First-principles data

HSE06 run on Au5CuSn6 (P-31m) finished: calculated bandgap energy = 0.00 eV
r2SCAN run on (10-10)-oriented silver fluoride surface (P6_3/mmc), 5.3 Å film finished: height difference between the highest and lowest nuclei in the film = 3.173 Å, shortest interatomic distance = 2.312 Å
mTASK run on (101)-oriented PdAg4Zn5 surface (P4/mmm), 9.1 Å film finished: electronic DOS in a window of about ±0.2 eV centered on the Fermi energy = 0.273 states/eV per atom
LDA run on Ag2B2S3Se (C2), As_S center (site 2 of 2), 1 in 12 (remark: doubtful) finished: net spin magnetic moment per cell = 0.067 μ_B, largest on-site spin moment = 0.014 μ_B